Q: What does HSE06 on r2SCAN geometries give for a Zn atom (with a share of the trapped electrons; neighbours O at 2.00, 2.08 and 2.24 Å; nearest metal Zn at 2.42 Å; 2.84 Å from the defect) at an O vacancy holding one H (charge -1; as H on metal; the missing O was bonded to 1 Ga and 2 Zn; nearest metals Ga at 1.7 Å, Zn at 2.0 Å, Zn at 2.3 Å, Zn at 2.8 Å and Ga at 3.6 Å) in amorphous Ga-Zn oxide (Ga:Zn = 1:1) (remark: such values missed their lab check; a learned potential made the glass; it may ionize in a larger cell; metals trap two of the electrons)?
A: The ⁶⁷Zn NQCC (C_Q) is -15.0 MHz and the asymmetry parameter of the nuclear quadrupole interaction is 0.32.

Task: estimate the LAK on r2SCAN geometries result for a Zn atom (bonded to 5 O; to 4 O without the defect; 2.58 Å from the defect) at interstitial H (charge +1; as a hydroxyl; nearest metals Ga at 2.3 Å, Zn at 2.6 Å, Zn at 2.6 Å, Ga at 3.1 Å and Zn at 3.1 Å) in Ga-Zn-O in the amorphous phase (Ga:Zn at. ratio 2:1) (remark: such values missed their lab check; a learned potential made the glass).
Answer: ⁶⁷Zn NQCC (C_Q) 20.3 MHz